First-principles data

formula, case, method, remark, result
amorphous InGaZnO4 of low density (5.24 g/cm³), "O atom (neighbours Ga at 1.87 Å (which has 4 O), In at 2.03 Å (5 O), In at 2.19 Å (5 O); 2.39 Å from the defect) at an O vacancy (charge +2; the missing O was bonded to 1 In and 2 Zn; nearest metals Zn at 2.2 Å, In at 2.4 Å, Zn at 3.0 Å, Ga at 3.1 Å and Ga at 3.2 Å), 1 eV broadening, energy scale calibrated to ZnO's measured peak", LAK with a full core hole on r2SCAN geometries, such values missed their lab check; a learned potential made the glass, "leading-edge position of the O K-edge XAS at σ_abs = 0.25 Mb 530.61 eV; O K-edge XAS centroid (528–548 eV) 538.10 eV; O K-edge NEXAFS peak position (1st of 4) 530.9 eV; photon energy of O K-edge absorption peak 2 of 4 532.5 eV; photon energy at the 3rd of 4 O K-edge absorption maxima 534.4 eV; E_peak (O K-edge XAS, peak 4 of 4) 536.6 eV"
amorphous In-Ga-Zn-O (In:Ga:Zn = 2:1:1), "O atom (neighbours Ga at 1.82 Å (which has 4 O), Zn at 1.99 Å (4 O), In at 2.09 Å (5 O); 2.85 Å from the defect) at an O vacancy (charge +2; the missing O was bonded to 2 In and 1 Ga; nearest metals In at 2.2 Å, Ga at 2.9 Å, Zn at 3.2 Å, In at 3.4 Å and Ga at 3.8 Å), broadened by 1 eV, energy scale aligned to the experimental peak of ZnO", r2SCAN with a full core hole, such values missed their lab check; a learned potential made the glass, leading-edge position of the O K-edge XAS at σ_abs = 0.25 Mb 531.38 eV; O K-edge XAS centroid (528–548 eV) 538.47 eV; O K-edge NEXAFS peak position (1st of 3) 535.8 eV; photon energy of O K-edge absorption peak 2 of 3 538.0 eV; photon energy at the 3rd of 3 O K-edge absorption maxima 542.0 eV
amorphous gallium-zinc oxide (5:1 Ga:Zn), "O atom (neighbours Ga at 1.83 Å (which has 4 O), Ga at 1.93 Å (5 O), Ga at 1.94 Å (5 O)), no defects, quench #8, broadening = 1 eV, energy calibrated to expt. ZnO peak", r2SCAN with a full core hole, such values missed their lab check; a learned potential made the glass, leading-edge position of the O K-edge XAS at σ_abs = 0.25 Mb 532.73 eV; O K-edge XAS centroid (528–548 eV) 539.25 eV; O K-edge NEXAFS peak position (1st of 2) 534.5 eV; photon energy of O K-edge absorption peak 2 of 2 540.9 eV
amorphous gallium-zinc oxide (1:1 Ga:Zn), "mean spectrum of 8 random O atoms, no defects, quench #2, broadening = 1 eV, energy calibrated to expt. ZnO peak", r2SCAN with a full core hole, such values missed their lab check; a learned potential made the glass, leading-edge position of the O K-edge XAS at σ_abs = 0.25 Mb 532.30 eV; O K-edge XAS centroid (528–548 eV) 538.77 eV; O K-edge NEXAFS peak position (1st of 2) 534.2 eV; photon energy of O K-edge absorption peak 2 of 2 537.1 eV
amorphous In-Ga-Zn-O (In:Ga:Zn = 3:1:2), "O atom (neighbours Zn at 1.89 Å (which has 4 O), Zn at 1.97 Å (4 O), In at 2.35 Å (6 O), In at 2.40 Å (6 O)), no defects, quench #7, broadening = 1 eV, energy calibrated to expt. ZnO peak", r2SCAN with half a core hole, such values missed their lab check; a learned potential made the glass, leading-edge position of the O K-edge XAS at σ_abs = 0.25 Mb 531.16 eV; O K-edge XAS centroid (528–548 eV) 538.41 eV; O K-edge NEXAFS peak position (1st of 3) 533.5 eV; photon energy of O K-edge absorption peak 2 of 3 538.0 eV; photon energy at the 3rd of 3 O K-edge absorption maxima 543.5 eV
amorphous In-Ga-Zn-O (In:Ga:Zn = 5:1:3), "mean spectrum of 8 random O atoms, no defects, quench #5, broadening = 1 eV, energy calibrated to expt. ZnO peak", r2SCAN with a full core hole, such values missed their lab check; a learned potential made the glass, leading-edge position of the O K-edge XAS at σ_abs = 0.25 Mb 531.74 eV; O K-edge XAS centroid (528–548 eV) 538.50 eV; O K-edge NEXAFS peak energy (sole peak) 534.7 eV
amorphous indium-zinc oxide (2:1 In:Zn), "O atom (neighbours Zn at 1.91 Å (which has 4 O), In at 2.09 Å (6 O), In at 2.18 Å (6 O), In at 2.64 Å (5 O)), no defects, quench #6, broadening = 1 eV, energy calibrated to expt. ZnO peak", r2SCAN with a full core hole, such values missed their lab check; a learned potential made the glass, leading-edge position of the O K-edge XAS at σ_abs = 0.25 Mb 531.70 eV; O K-edge XAS centroid (528–548 eV) 538.02 eV; O K-edge NEXAFS peak position (1st of 3) 534.4 eV; photon energy of O K-edge absorption peak 2 of 3 536.0 eV; photon energy at the 3rd of 3 O K-edge absorption maxima 539.3 eV
amorphous indium-gallium oxide (1:2 In:Ga), "O atom (neighbours Ga at 2.02 Å (which has 4 O), In at 2.10 Å (5 O), Ga at 2.20 Å (5 O), In at 2.23 Å (5 O); 2.4 Å from the defect) at an O vacancy (charge 0; the missing O was bonded to 3 In and 1 Ga; nearest metals Ga at 1.8 Å, In at 2.0 Å, In at 2.0 Å, In at 2.8 Å and In at 3.6 Å), broadened by 1 eV, energy scale aligned to the experimental peak of ZnO", r2SCAN with half a core hole, such values missed their lab check; a learned potential made the glass, leading-edge position of the O K-edge XAS at σ_abs = 0.25 Mb 531.39 eV; O K-edge XAS centroid (528–548 eV) 538.30 eV; O K-edge NEXAFS peak position (1st of 3) 533.6 eV; photon energy of O K-edge absorption peak 2 of 3 540.5 eV; photon energy at the 3rd of 3 O K-edge absorption maxima 543.9 eV
amorphous indium-zinc oxide (1:3 In:Zn), "O atom (neighbours Zn at 1.95 Å (which has 4 O), Zn at 2.05 Å (5 O), In at 2.14 Å (4 O), In at 2.27 Å (6 O); 1.93 Å from the defect) at an O vacancy (charge +2; the missing O was bonded to 1 In and 3 Zn; nearest metals Zn at 2.3 Å, In at 2.3 Å, Zn at 2.6 Å, Zn at 2.7 Å and Zn at 2.7 Å), broadened by 1 eV, energy scale aligned to the experimental peak of ZnO", r2SCAN with a full core hole, such values missed their lab check; a learned potential made the glass, leading-edge position of the O K-edge XAS at σ_abs = 0.25 Mb 531.54 eV; O K-edge XAS centroid (528–548 eV) 538.43 eV; O K-edge NEXAFS peak position (1st of 3) 534.6 eV; photon energy of O K-edge absorption peak 2 of 3 541.1 eV; photon energy at the 3rd of 3 O K-edge absorption maxima 544.9 eV
amorphous indium-zinc oxide (1:5 In:Zn), "O atom (neighbours Zn at 1.94 Å (which has 4 O), Zn at 1.99 Å (4 O), Zn at 2.10 Å (5 O), In at 2.15 Å (6 O); 3.1 Å from the defect) at an O vacancy (charge +2; the missing O was bonded to 4 Zn; nearest metals Zn at 2.2 Å, Zn at 2.2 Å, Zn at 2.3 Å, Zn at 2.6 Å and In at 2.9 Å), broadened by 1 eV, energy scale aligned to the experimental peak of ZnO", r2SCAN with a full core hole, such values missed their lab check; a learned potential made the glass, leading-edge position of the O K-edge XAS at σ_abs = 0.25 Mb 531.82 eV; O K-edge XAS centroid (528–548 eV) 538.56 eV; O K-edge NEXAFS peak position (1st of 2) 534.0 eV; photon energy of O K-edge absorption peak 2 of 2 539.6 eV
amorphous indium-zinc oxide (1:2 In:Zn), "O atom (neighbours Zn at 1.92 Å (which has 4 O), Zn at 1.94 Å (4 O), In at 2.15 Å (6 O)), no defects, quench #7, broadening = 1 eV, energy calibrated to expt. ZnO peak", LAK with a full core hole on r2SCAN geometries, such values missed their lab check; a learned potential made the glass, leading-edge position of the O K-edge XAS at σ_abs = 0.25 Mb 531.21 eV; O K-edge XAS centroid (528–548 eV) 538.38 eV; O K-edge NEXAFS peak position (1st of 3) 532.8 eV; photon energy of O K-edge absorption peak 2 of 3 536.9 eV; photon energy at the 3rd of 3 O K-edge absorption maxima 544.5 eV
amorphous In-Ga oxide (In:Ga = 2:1), "mean spectrum of 8 random O atoms, defect-free, quenched sample 4, 1 eV broadening, energy scale calibrated to ZnO's measured peak", LAK with a full core hole on r2SCAN geometries, such values missed their lab check; a learned potential made the glass, leading-edge position of the O K-edge XAS at σ_abs = 0.25 Mb 531.78 eV; O K-edge XAS centroid (528–548 eV) 538.35 eV; O K-edge NEXAFS peak position (1st of 2) 533.7 eV; photon energy of O K-edge absorption peak 2 of 2 537.8 eV
amorphous In-Ga-Zn-O (In:Ga:Zn = 5:1:6), "O atom (neighbours Zn at 2.01 Å (which has 4 O), In at 2.09 Å (4 O), In at 2.24 Å (5 O), In at 2.28 Å (6 O); 2.61 Å from the defect) at an O vacancy (charge 0; the missing O was bonded to 3 In and 1 Zn; nearest metals Zn at 1.6 Å, In at 2.1 Å, In at 2.3 Å, In at 2.8 Å and In at 2.9 Å), broadened by 1 eV, energy scale aligned to the experimental peak of ZnO", r2SCAN with half a core hole, such values missed their lab check; a learned potential made the glass, "leading-edge position of the O K-edge XAS at σ_abs = 0.25 Mb 531.07 eV; O K-edge XAS centroid (528–548 eV) 538.24 eV; O K-edge NEXAFS peak position (1st of 4) 533.7 eV; photon energy of O K-edge absorption peak 2 of 4 540.8 eV; photon energy at the 3rd of 4 O K-edge absorption maxima 543.1 eV; E_peak (O K-edge XAS, peak 4 of 4) 546.0 eV"
In2O3 in the amorphous state, "O atom (neighbours In at 2.05 Å (which has 6 O), In at 2.05 Å (5 O), In at 2.15 Å (6 O)), no defects, quench #6, broadening = 1 eV, energy calibrated to expt. ZnO peak", r2SCAN with a full core hole, such values missed their lab check; a learned potential made the glass, leading-edge position of the O K-edge XAS at σ_abs = 0.25 Mb 531.13 eV; O K-edge XAS centroid (528–548 eV) 538.30 eV; O K-edge NEXAFS peak position (1st of 3) 533.3 eV; photon energy of O K-edge absorption peak 2 of 3 537.6 eV; photon energy at the 3rd of 3 O K-edge absorption maxima 542.6 eV
amorphous In-Ga-Zn-O (In:Ga:Zn = 1:1:2), "O atom (neighbours Ga at 1.79 Å (which has 4 O), Zn at 1.97 Å (4 O), In at 2.06 Å (5 O); 2.7 Å from the defect) at an O vacancy (charge +2; the missing O was bonded to 2 Ga and 1 Zn; nearest metals Zn at 2.6 Å, Ga at 2.9 Å, Ga at 3.0 Å, Zn at 3.1 Å and Zn at 3.2 Å), broadened by 1 eV, energy scale aligned to the experimental peak of ZnO", r2SCAN with a full core hole, such values missed their lab check; a learned potential made the glass; includes a lasting rearrangement of the glass, leading-edge position of the O K-edge XAS at σ_abs = 0.25 Mb 531.88 eV; O K-edge XAS centroid (528–548 eV) 538.45 eV; O K-edge NEXAFS peak position (1st of 3) 535.5 eV; photon energy of O K-edge absorption peak 2 of 3 543.7 eV; photon energy at the 3rd of 3 O K-edge absorption maxima 547.1 eV
amorphous In-Ga-Zn oxide (In:Ga:Zn = 1:3:6), "O atom (neighbours Zn at 1.94 Å (which has 3 O), Ga at 1.94 Å (4 O), Ga at 1.97 Å (4 O), Zn at 2.37 Å (4 O); 2.0 Å from the defect) at an O vacancy (charge +2; the missing O was bonded to 2 Ga and 1 Zn; nearest metals Ga at 1.6 Å, Ga at 2.0 Å, Zn at 2.4 Å, Ga at 3.3 Å and Zn at 3.3 Å), 1 eV broadening, energy scale calibrated to ZnO's measured peak", r2SCAN with a full core hole, such values missed their lab check; a learned potential made the glass; includes a lasting rearrangement of the glass, leading-edge position of the O K-edge XAS at σ_abs = 0.25 Mb 532.45 eV; O K-edge XAS centroid (528–548 eV) 538.13 eV; O K-edge NEXAFS peak position (1st of 2) 534.0 eV; photon energy of O K-edge absorption peak 2 of 2 537.4 eV
amorphous In-Ga-Zn-O (In:Ga:Zn = 1:2:1), "O atom (neighbours Zn at 1.94 Å (which has 4 O), Ga at 1.99 Å (4 O), In at 2.10 Å (4 O), Zn at 2.11 Å (5 O); 2.41 Å from the defect) at an O vacancy (charge +2; the missing O was bonded to 1 In, 1 Ga and 1 Zn; nearest metals Zn at 2.5 Å, In at 2.8 Å, Ga at 2.9 Å, Ga at 3.2 Å and Zn at 3.3 Å), broadened by 1 eV, energy scale aligned to the experimental peak of ZnO", LAK with a full core hole on r2SCAN geometries, such values missed their lab check; a learned potential made the glass, leading-edge position of the O K-edge XAS at σ_abs = 0.25 Mb 532.10 eV; O K-edge XAS centroid (528–548 eV) 538.68 eV; O K-edge NEXAFS peak position (1st of 2) 534.9 eV; photon energy of O K-edge absorption peak 2 of 2 542.5 eV
amorphous Ga-Zn oxide (Ga:Zn = 1:2), "O atom (neighbours Ga at 1.79 Å (which has 4 O), Zn at 1.93 Å (4 O), Zn at 1.97 Å (4 O)), defect-free, quenched sample 3, 1 eV broadening, energy scale calibrated to ZnO's measured peak", r2SCAN with a full core hole, such values missed their lab check; a learned potential made the glass, leading-edge position of the O K-edge XAS at σ_abs = 0.25 Mb 532.09 eV; O K-edge XAS centroid (528–548 eV) 538.41 eV; O K-edge NEXAFS peak position (1st of 2) 535.3 eV; photon energy of O K-edge absorption peak 2 of 2 536.8 eV
amorphous Ga-Zn oxide (Ga:Zn = 2:1), "O atom (of a hydroxyl; neighbours Zn at 1.89 Å (which has 4 O), Zn at 1.89 Å (4 O); H at 0.992 Å; 0.99 Å from the defect) at interstitial H (charge +1; as a hydroxyl; nearest metals Zn at 2.3 Å, Ga at 2.4 Å, Zn at 2.5 Å, Ga at 2.7 Å and Ga at 3.2 Å), 1 eV broadening, energy scale calibrated to ZnO's measured peak", LAK with a full core hole on r2SCAN geometries, such values missed their lab check; a learned potential made the glass; includes a lasting rearrangement of the glass, leading-edge position of the O K-edge XAS at σ_abs = 0.25 Mb 533.20 eV; O K-edge XAS centroid (528–548 eV) 539.68 eV; O K-edge NEXAFS peak position (1st of 3) 538.3 eV; photon energy of O K-edge absorption peak 2 of 3 540.3 eV; photon energy at the 3rd of 3 O K-edge absorption maxima 545.1 eV
amorphous In-Ga-Zn-O (In:Ga:Zn = 1:4:1), "O atom (of a hydroxyl; neighbours Ga at 1.84 Å (which has 5 O), Zn at 1.93 Å (4 O); H at 0.993 Å; 0.99 Å from the defect) at interstitial H (charge +1; as a hydroxyl; nearest metals Zn at 2.5 Å, Ga at 2.5 Å, Ga at 2.6 Å, Zn at 2.6 Å and Ga at 2.7 Å), broadened by 1 eV, energy scale aligned to the experimental peak of ZnO", r2SCAN with a full core hole, such values missed their lab check; a learned potential made the glass, leading-edge position of the O K-edge XAS at σ_abs = 0.25 Mb 534.00 eV; O K-edge XAS centroid (528–548 eV) 539.97 eV; O K-edge NEXAFS peak energy (sole peak) 539.1 eV
amorphous indium-gallium oxide (1:1 In:Ga), "O atom (neighbours Ga at 1.95 Å (which has 6 O), Ga at 2.00 Å (5 O), Ga at 2.02 Å (5 O), In at 2.33 Å (6 O)), no defects, quench #5, broadening = 1 eV, energy calibrated to expt. ZnO peak", LAK with a full core hole on r2SCAN geometries, such values missed their lab check; a learned potential made the glass, leading-edge position of the O K-edge XAS at σ_abs = 0.25 Mb 532.61 eV; O K-edge XAS centroid (528–548 eV) 538.74 eV; O K-edge NEXAFS peak position (1st of 3) 534.8 eV; photon energy of O K-edge absorption peak 2 of 3 537.0 eV; photon energy at the 3rd of 3 O K-edge absorption maxima 540.1 eV
amorphous In-Ga-Zn oxide (In:Ga:Zn = 2:1:3), "O atom (neighbours Zn at 1.94 Å (which has 5 O), Zn at 1.94 Å (4 O), In at 2.15 Å (6 O), In at 2.28 Å (5 O)), defect-free, quenched sample 4, 1 eV broadening, energy scale calibrated to ZnO's measured peak", r2SCAN with a full core hole, such values missed their lab check; a learned potential made the glass, leading-edge position of the O K-edge XAS at σ_abs = 0.25 Mb 531.87 eV; O K-edge XAS centroid (528–548 eV) 538.57 eV; O K-edge NEXAFS peak position (1st of 2) 533.3 eV; photon energy of O K-edge absorption peak 2 of 2 537.4 eV
amorphous indium-zinc oxide (1:1 In:Zn), "O atom (neighbours Zn at 1.93 Å (which has 4 O), In at 2.03 Å (4 O), Zn at 2.05 Å (5 O), Zn at 2.08 Å (4 O); 2.42 Å from the defect) at an O vacancy (charge +2; the missing O was bonded to 2 In and 2 Zn; nearest metals In at 2.4 Å, In at 2.7 Å, Zn at 2.7 Å, Zn at 2.7 Å and Zn at 2.7 Å), broadened by 1 eV, energy scale aligned to the experimental peak of ZnO", r2SCAN with a full core hole, such values missed their lab check; a learned potential made the glass, leading-edge position of the O K-edge XAS at σ_abs = 0.25 Mb 531.18 eV; O K-edge XAS centroid (528–548 eV) 538.52 eV; O K-edge NEXAFS peak position (1st of 2) 536.1 eV; photon energy of O K-edge absorption peak 2 of 2 540.9 eV
amorphous In-Ga-Zn-O (In:Ga:Zn = 2:3:1), "mean spectrum of 8 random O atoms, no defects, quench #2, broadening = 1 eV, energy calibrated to expt. ZnO peak", LAK with a full core hole on r2SCAN geometries, such values missed their lab check; a learned potential made the glass, leading-edge position of the O K-edge XAS at σ_abs = 0.25 Mb 532.04 eV; O K-edge XAS centroid (528–548 eV) 538.50 eV; O K-edge NEXAFS peak position (1st of 2) 534.0 eV; photon energy of O K-edge absorption peak 2 of 2 537.6 eV
amorphous In-Ga-Zn-O (In:Ga:Zn = 1:1:4), "mean spectrum of 8 random O atoms, no defects, quench #5, broadening = 1 eV, energy calibrated to expt. ZnO peak", LAK with a full core hole on r2SCAN geometries, such values missed their lab check; a learned potential made the glass, leading-edge position of the O K-edge XAS at σ_abs = 0.25 Mb 531.89 eV; O K-edge XAS centroid (528–548 eV) 538.51 eV; O K-edge NEXAFS peak energy (sole peak) 534.2 eV
amorphous In-Ga-Zn-O (In:Ga:Zn = 1:3:2), "O atom (neighbours Ga at 1.92 Å (which has 4 O), Ga at 2.02 Å (4 O), Zn at 2.04 Å (4 O), Zn at 2.14 Å (4 O)), no defects, quench #8, broadening = 1 eV, energy calibrated to expt. ZnO peak", r2SCAN with half a core hole, such values missed their lab check; a learned potential made the glass, leading-edge position of the O K-edge XAS at σ_abs = 0.25 Mb 532.89 eV; O K-edge XAS centroid (528–548 eV) 538.61 eV; O K-edge NEXAFS peak position (1st of 2) 535.1 eV; photon energy of O K-edge absorption peak 2 of 2 544.2 eV